Simulation summary

PBEsol run on Pb₂CdS₃ (Amm2, No. 38) finished: hole effective mass m_h* harmonically averaged over directions = 0.209 m_e